compound; space group; system; method; result
AlGdH₆; R3̄m; -; SCAN+rVV10; largest spin moment on one atom 6.836 μB
Nb3Mo5; Im-3m; neutral Nb vacancy, 32-atom cell; r2SCAN; "mean outward shift of the defect site's first shell of neighbours -0.038 Å; largest shift of a host atom 0.039 Å"